Simulation summary

| crystal | space group | case | method | remark | result |
|---|---|---|---|---|---|
| amorphous In-Ga-Zn oxide (In:Ga:Zn = 3:1:2) | - | Zn atom (bonded to 5 O; 3.76 Å from the defect) at an O vacancy with one H 2.0 Å away (charge -1; as H on metal; the missing O was bonded to 3 In; the metals nearest to the vacant site are In at 1.7 Å, In at 1.7 Å, In at 2.2 Å, Ga at 3.6 Å and Ga at 3.6 Å) | r2SCAN | such values missed their lab check; a learned potential made the glass; metals trap two of the electrons, and in HSE06 such forms are almost never as stable as charge +1 | C_Q (e²qQ/h) of ⁶⁷Zn 12.1 MHz; EFG tensor asymmetry 0.88 |
| uncoated rutile-phase SnO2(110) | - | ordered monolayer of the phosphonic acid C12H27O3P (R-PO(OH)2 → RPO3H* + H*, R = dodecyl, H* on a surface anion) | r2SCAN+rVV10 on rev-vdW-DF2 geometries | this kind of calculation missed its lab check; sensitive to the slab's thickness; at one density or more, not every molecule is bonded to the surface; at one density or more, a proton has passed between the heads, so the equation gives their average form; at one density or more, protons moved, so the layer isn't quite the equation's product | packing density with the lowest energy per molecule among 2.33, 3.11 and 4.66 2.33 molecules/nm² |
| alpha-quartz O2Si | - | Mg–Li complex (Mg_{Si}–Li_{i}), charge +1, spin 1, about C2 symmetry, nucleus: Si with 4 O at 1.60 to 1.63 Å, 3.69 Å from the atom with the most spin, mean of 2 alike | HSE06 | the ground state is unsure | spin-up minus spin-down electron count in the atom's Voronoi cell 0.000 electrons; d-orbital spin population in the atom's PAW sphere 0.001 electrons |
| HfO2 | Pca21 | Sr on Hf's site next to Sr on Hf's site, charge 0, spin 1, about C1 symmetry, nucleus: O with 3 Hf at 2.12 to 2.22 Å and 1 O at 2.23 Å, 5.15 Å from the atom with the most spin | DD-PBE0 on HSE06 geometries | the electron may be partly the host's own | ¹⁷O isotropic hyperfine coupling constant -28.2 MHz; anisotropic ¹⁷O hyperfine coupling constant b (A∥ = a + 2b) -36.6 MHz; ¹⁷O quadrupolar coupling constant CQ -6.07 MHz; spin-up minus spin-down electron count in the atom's Voronoi cell 0.451 electrons |
| amorphous As2Se3 | - | reaction As-As + HCl → As-Cl + H-As of one molecule with one As-As bond, at one 2.55 Å bond picked for a low transition state, with the attacked As bonded to 2 Se and 1 As, and the leaving As to 1 Se and 2 As at angles of 85° and 101° to the bond | r2SCAN+rVV10 | a learned potential made the glass | zero-point contribution to the precursor-state energy (referenced to the gas-phase molecule and pristine glass) 0.03 eV; ΔZPE of reaction (vs. free molecule + bare glass) 0.05 eV |
| H-terminated Si(110) (one H per surface Si) after addition of 1.6 HCl per nm² | - | recoil ejection of SiHCl2 from the surface, individual trajectory after a 4.212 eV surface-normal kick toward the vacuum on SiHCl2 as a whole, linked to the slab by 1 Si–Si bond, its Si located 1.09 Å below the uppermost atom, 1.25 nm² cell at 0 K | r2SCAN molecular dynamics | - | maximum atomic displacement in the slab as the SiHCl2 clears the surface 0.33 Å |
| F_O defect in a-In-Zn-O (In/Zn = 1/5) | - | oxygen position formerly bound to four zinc atoms at 1.96, 1.99, 2.01 and 2.09 Å, Fermi level at the bottom of the conduction band, relative to half a molecule each of F2 and O2 | DD-PBE0 | a learned potential made the glass; not checked against measurements; one site in one model; includes a lasting rearrangement of the glass | defect formation energy E^f[X^q] for q = +1 -1.47 eV |
| amorphous In-Ga oxide (In:Ga = 1:2) | - | O atom (bonded to 2 In and 1 Ga; 3.84 Å from the defect) at interstitial H (charge +1; as a hydroxyl; nearest metals Ga at 2.3 Å, In at 2.6 Å, In at 2.6 Å, Ga at 2.7 Å and Ga at 2.7 Å) | HSE06 on r2SCAN geometries | such values missed their lab check; a learned potential made the glass | ¹⁷O quadrupole coupling constant (C_Q) 4.43 MHz |